DFT results

* PdSiGe in Pmn21: LDA volume 16.2 Å³/atom